6-atom Sn cluster on the bare, p(2×2)-reconstructed Si(100) surface with buckled dimers, most stable horizontal arrangement; r2SCAN+rVV10 (remark: the flat form isn't level); shortest Sn-Sn distance within the cluster: 2.89 Å; shortest distance to a surface Si atom: 2.60 Å; net Bader charge on the cluster: 1.25 e; net Hirshfeld spin moment on the cluster: 0.0 μB; adhesion energy against the free cluster frozen in this shape (positive if bound): 12.09 eV
a-In–Ga–Zn–O with cation ratio In:Ga:Zn = 2:1:3, In atom (neighbours O at 2.05, 2.10, 2.17, 2.18 and 2.20 Å; nearest metal Zn at 3.00 Å; 3.73 Å from the defect) at interstitial H (charge +1; as a hydroxyl; nearest metals Zn at 2.3 Å, Zn at 2.3 Å, Zn at 2.7 Å, Zn at 2.7 Å and Ga at 2.8 Å); r2SCAN (remark: such values missed their lab check, which had only other elements; a learned potential made the glass); quadrupole coupling C_Q of ¹¹⁵In: 33 MHz; field-gradient asymmetry η: 0.83
dissociation of aqueous [AgCl(H2O)2] into [AgCl(OH)]⁻, H⁺ and H2O; LC-ωPBE-D3(BJ)/SMD//B3LYP-D4 with no outer waters and a literature proton hydration energy (remark: the same calculation in ωB97M-V/SMD missed its lab check; the method's mean absolute error on like measurements is 4.1 log units); pKa at 25 °C: 12.5
a single Ir adatom at an A step (with a square microfacet), with Co in every second site of its edge, of Ir(111); RPBE (remark: the same calculation in r2SCAN+rVV10 missed its lab check on barriers; the adatom is metastable, as it's lower once it enters or rearranges the surface; the added element's arrangement is assumed); hopping barrier on the upper terrace: 0.403 eV; hopping barrier along the step's foot: 1.325 eV; barrier for descending the step by a hop, from its upper edge: 0.689 eV; Ehrlich-Schwoebel barrier by a hop (descent saddle less terrace saddle): -0.035 eV; barrier for descending the step by exchange, from its upper edge: 0.218 eV; Ehrlich-Schwoebel barrier by exchange (descent saddle less terrace saddle): -0.506 eV
CH3CH(CH3)NC(CH3)N adspecies on the Al termination of CuAl2(001) (theta phase); rev-vdW-DF2; shortest bond from adsorbate N to surface Al: 1.89 Å; longest C-C bond length within the adsorbate: 1.53 Å; longest C-N bond length within the adsorbate: 1.48 Å
amorphous In-Zn-O with In:Zn = 1:3, O atom (bonded to 1 In and 4 Zn; 2.91 Å from the defect) at an O vacancy holding one H (charge -1; as H on metal; the missing O was bonded to 1 In and 3 Zn; nearest metals Zn at 2.0 Å, Zn at 2.1 Å, Zn at 2.4 Å, In at 2.5 Å and Zn at 3.1 Å); r2SCAN (remark: not checked against measurements; a learned potential made the glass; it may ionize in a larger cell; metals trap two of the electrons, and in HSE06 such forms are almost never as stable as charge +1; includes a lasting rearrangement of the glass; without the cell's charged background, about 0.2 eV higher per unit of positive charge; with the core hole its sign may differ); initial-state O 1s binding-energy shift (relative to its element's mean in the defect-free film): 0.69 eV; initial-state O 1s binding-energy shift (relative to the same atom without the defect): 0.36 eV
gas-phase reaction Si(NHtBu)(OMe)3 → Si(NH2)(OMe)3 + Me2C=CH2; CCSD(T)//PBE0-D3(BJ) (remark: not checked against measurements); reaction enthalpy at 298 K: 65.0 kJ/mol
wurtzite ZnO [P63mc], La on Zn's site, charge +1, no free-carrier scattering, 1e20 defects/cm³; PBEsol (partly with r2SCAN force constants) + T-matrix and Boltzmann transport (remark: the same calculation in r2SCAN missed its lab check on dopants that give free carriers; the defect's scattering is probably a little low; the longest shear waves are probably too slow); mean phonon-defect scattering rate from the force-constant change alone (0.5 THz): 0.21 ns⁻¹; mean phonon-defect scattering rate from the force-constant change alone (1 THz): 3.2 ns⁻¹
interstitial O2 molecule in amorphous In-Ga-Zn oxide (In:Ga:Zn = 2:3:1), averaged over sites lining the voids; HSE06 (remark: a learned potential made the glass; not checked against measurements, and a related check on crystals missed); effective correlation energy U: -0.14 eV
the gas-phase ligand exchange Ga(CH3)3 + SiH3N(CH3)2 → Ga(N(CH3)2)(CH3)2 + SiH3CH3; transition-state theory with Eckart tunneling on PBE0-D3(BJ)//ωB97X-D3(BJ) (remark: not checked against measurements); log10 of the rate constant in cm³ molecule⁻¹ s⁻¹ (100 °C, high-pressure limit): -23.5; log10 of the rate constant in cm³ molecule⁻¹ s⁻¹ (200 °C, high-pressure limit): -21.9; log10 of the rate constant in cm³ molecule⁻¹ s⁻¹ (300 °C, high-pressure limit): -20.9; log10 of the rate constant in cm³ molecule⁻¹ s⁻¹ (400 °C, high-pressure limit): -20.1
bare (0001) surface of α-Al2O3, C atom (in C4H10Ga; bonded to 2 H, C and Ga) of reacted GaEt3 (split into C4H10Ga (on Al and O) and C2H5 (on Al)), 0.73 nm⁻² coverage; r2SCAN ΔSCF on r2SCAN+rVV10 geometries (remark: its lab check passed, but had no case like this; other products may be lower); core-level C 1s binding energy (from the vacuum level of the adsorbate-free surface, calibrated to one measured line): 289.75 eV
Al(Me-amd)(CH3)2 adsorbed on Rh(111), Me-amd: N,N'-dimethylacetamidinate; r2SCAN+rVV10//rev-vdW-DF2 (remark: the same calculation in rev-vdW-DF2 missed its lab check; some starts fell apart, so it may be short-lived; the slab's lower magnetic state isn't used); adsorption energy (negative if bound): -3.02 eV; formation energy (against Al(s), CH4(g), NH3(g) and H2(g)): 2.24 eV
single interstitial Hf atom in a-Ru50Ta50, seeded in the largest open-volume sites and relaxed, site-averaged; r2SCAN (remark: not checked against measurements; a learned potential made the glass; some hops end in hardly any well); solution energy at the easiest hop's saddle (against bulk Hf): 1.98 eV
vapor-phase ligand metathesis of SiHCl3 with Al(CH3)3 giving SiHCl2CH3 and Al(CH3)2Cl; transition-state theory with Eckart tunneling on ωB97M-V//ωB97X-D3(BJ) (remark: not checked against measurements); log10 of the rate constant in cm³ molecule⁻¹ s⁻¹ (100 °C, high-pressure limit): -24.5; log10 of the rate constant in cm³ molecule⁻¹ s⁻¹ (200 °C, high-pressure limit): -22.5; log10 of the rate constant in cm³ molecule⁻¹ s⁻¹ (300 °C, high-pressure limit): -21.2; log10 of the rate constant in cm³ molecule⁻¹ s⁻¹ (400 °C, high-pressure limit): -20.2
the gas-phase reaction Bi(NEtMe)3 + H2O → Bi(NEtMe)2(OH) + HNEtMe; r2SCAN-D4//PBE0-D3(BJ) (remark: not checked against measurements); reaction enthalpy at 298 K: -30.3 kJ/mol
clean (0001) facet of Co, reaction Mo(MeCp)(CO)2(NO) → Mo(MeCp)(CO)(NO)* + CO* (Mo(MeCp)(CO)2(NO) = dicarbonyl(methylcyclopentadienyl)(nitrosyl)molybdenum), cell footprint 0.84 nm²; r2SCAN+rVV10 (remark: not checked against measurements); reaction energy (from the separated reactants to the adsorbed products): -3.53 eV
interstitial Ga atom in borosilicate glass with a B:Si ratio of 4:15, total cell charge 0, mean over cells of the lowest-energy site; r2SCAN (remark: this method missed its lab check; the glass is a bond-switching model); distance from Ga to its nearest atom: 2.45 Å
aqueous conversion of [Cu(C4H5O6)(H2O)5]⁺ (octahedral, doublet, ligand bound by 1 carboxyl O, protonated at alcohol O ×2 and carboxyl O) to [Cu(C4H5O6)(H2O)3]⁺ (octahedral, doublet, ligand bound by 1 alcohol OH and 2 carboxyl O, protonated at alcohol O, carboxyl O and coordinated alcohol O), balanced by liquid water; ligand, in any protonation state: L-tartrate; LC-ωPBE-D3(BJ)/SMD//B3LYP-D4 with no outer waters (remark: not checked against measurements); standard Gibbs energy change at 25 °C: -11.8 kJ/mol
the reaction Si2H6* → 2 SiH3* on Mo(110) precovered with 7.1 F per nm², 1.12 nm² cell; harmonic transition-state theory on optB88-vdW//rev-vdW-DF2 (remark: the same calculation in rev-vdW-DF2 missed its lab check on clean surfaces' barriers; the layer rearranges into a higher form than its reference, and a lower one may exist; an adsorbate has partly split; an adsorbed state may be short-lived; it may split as it lands; further bonds break past the saddle); log10 of the forward rate constant in s⁻¹ (200 °C): 10.4; log10 of the forward rate constant in s⁻¹ (300 °C): 10.8; log10 of the forward rate constant in s⁻¹ (400 °C): 11.1
MoF6 adsorbed on amorphous SiO2 with 2.1 OSiMe3 and 2.1 OH per nm², coverage 0.69 per nm², reacted: split into MoCH3F5 (with CH3 from the surface, unbound) and F (on Si), 1 Mo-F bond opened; HSE06-D3//r2SCAN+rVV10 (remark: not checked against measurements; one small patch, and a learned potential made the glass; the surface is metastable, as it has a lower form; other products may be lower); reactive adsorption energy from the gas (negative if exothermic): -1.00 eV
reaction Ru(Cp)* + O* → Ru* + cyclo[CH(O)CHCHCHCH]* on Ru(0001); RPBE//rev-vdW-DF2 (remark: the saddle is only one stage's, and another may be higher; DFT didn't follow the whole path); activation barrier from the separately adsorbed reactants: 3.11 eV
wurtzite AlN [P63mc], vacancy of Al, net spin 2 μB at charge -1 and 1 μB at charge -2; HISS (remark: from an extrapolated curve; such barriers missed their lab check, and real ones can be far lower); classical capture barrier from the configuration-coordinate curves (electron capture at charge -1): 2.13 eV; classical capture barrier from the configuration-coordinate curves (hole capture at charge -2): 1.38 eV
cyclo[CH(SiI2)CHCHCHCH](a) → cyclo[CH(SiI)CHCHCHCH](a) + I(a) step on a Mo3Si(110) slab with Si termination; harmonic transition-state theory on rev-vdW-DF2 (remark: this method missed its lab check on barriers); log10 of the forward rate constant in s⁻¹ (200 °C): 9.1; log10 of the forward rate constant in s⁻¹ (300 °C): 9.7; log10 of the forward rate constant in s⁻¹ (400 °C): 10.1; log10 of the backward rate constant in s⁻¹ (300 °C, per site at unit coverages): 11.1
bare TiN(100), reaction [C6H5N]H* + Hf(NMe2)4 → [C6H5N]Hf(NMe2)3* + HNMe2 (Hf(NMe2)4 = tetrakis(dimethylamido)hafnium) at a full inhibitor layer of aniline (bound by aniline → C6H6N* + ½ H2; 4.5 per nm²), less one molecule per cell,, 1.78 nm² cell; optB88-vdW//r2SCAN+rVV10 (remark: not checked against measurements); reaction energy (from the separated reactants to the adsorbed products): 0.54 eV; reaction energy (from the separated reactants to the separated products): 1.19 eV
the product complex of the gas-phase ligand exchange ZnCl2 + AlI3 → ZnClI + AlClI2, singlet; ωB97X-D3(BJ); entropy at 298 K and 1 bar relative to the separated reactants: -151.4 J/(mol K); Zn-I distance (additional bond between the two reactants): 2.67 Å; Zn-I Mayer bond order (additional bond between the two reactants): 0.61; Cl-Al distance (additional bond between the two reactants): 2.18 Å; Cl-Al Mayer bond order (additional bond between the two reactants): 0.86; total Hirshfeld charge on the first reactant's atoms: 0.10 e
single F atom inserted into amorphous TiSi, in one simulation cell, at the energetically most favorable site, 2.05, 2.15, 2.16 and 2.24 Å from neighboring Ti atoms; r2SCAN (remark: a learned potential made the glass); vibrational frequency of F in the fixed host (lowest of three modes): 274 cm⁻¹; vibrational frequency of F in the fixed host (middle of three modes): 326 cm⁻¹; vibrational frequency of F in the fixed host (highest of three modes): 375 cm⁻¹
the aqueous cleavage of the Ga-O bond of Ga(OH)2(H2O)-OZn(OH)(H2O)2 (a cluster model of an oxide of In, Ga, Zn or Sn, such as IGZO or ITO) by HF with H3O⁺, 3 further explicit waters, etchant at 1 mol/L, its parts already together, a path on which the metal first binds the new group; PBE0-D3(BJ)/SMD//B3LYP-D4 (remark: this method missed its lab check; includes the metal's uptake of water; the metal may hold too few waters; forms with a further bridge, which can be much lower, were left out); Gibbs energy of the reactant complex relative to the separated reactants (25 °C): -67.1 kJ/mol; Gibbs energy of the first transition state relative to the separated reactants (Ga-F forms, 25 °C): -33.8 kJ/mol; Gibbs energy of the intermediate relative to the separated reactants (with the bond whole and a new group other than water on the metal, 25 °C): -84.8 kJ/mol; Gibbs energy of the second transition state relative to the separated reactants (Ga-O breaks and H transfer, 25 °C): -27.2 kJ/mol; Gibbs energy of the product complex relative to the separated reactants (25 °C): -77.8 kJ/mol
Ag3 on θ-TaN(0001) terminated by a full NH layer in place of the next N, most stable horizontal arrangement; PBEsol (remark: an idealized termination); shortest Ag-Ag distance within the cluster: 2.59 Å; shortest distance to a surface H atom: 2.38 Å; net Bader charge on the cluster: -0.35 e; net Hirshfeld spin moment on the cluster: 0.0 μB; adhesion energy against the free cluster frozen in this shape (positive if bound): 0.99 eV
clean CoSi2(111) with the surface stacking sequence Si/Co/Si, surface Co atom (bonded to 7 Si, and to C of the adsorbate; 0.3 Å below the adsorbate-free surface's top heavy atom) beside reacted Co(CO)3(NO) (split into C2CoNO3 (on Co and Si) and CO (on Co)), 0.91 nm⁻² coverage; PBEsol ΔSCF on r2SCAN+rVV10 geometries (remark: its lab check passed, but had no case like this; other products may be lower); core-level Co 2p3/2 binding-energy shift (relative to the substrate's own line): 0.50 eV
β-Ga2O3 (C2/m) with Si on 1.67% of the Ga sites (6.3×10²⁰ cm⁻³), periodic array of neutral dopants, site beside 4 O, at the undoped r2SCAN lattice, no spin-orbit coupling; r2SCAN (remark: not checked against measurements); number of free electrons per dopant: 1
4H-silicon carbide, Y at the Si position (YSi), 4H structure, k site of the Si sublattice, defect charge -1, 1e20 defects per cm³, phonon-carrier scattering excluded, isotropic average; HSE06 (partly with r2SCAN force constants) + T-matrix and Boltzmann transport (remark: the same calculation in r2SCAN missed its lab check on dopants that give free carriers; from a small supercell, whose images affect the defect strongly); lattice thermal conductivity at 300 K (with only the defect's mass change): 212 W/(m K)
an extra K atom in hydrogenated amorphous silicon, with 10% H, Fermi level at mid-gap; r2SCAN (remark: not checked against measurements; a learned potential made the glass); most stable charge state: 1 e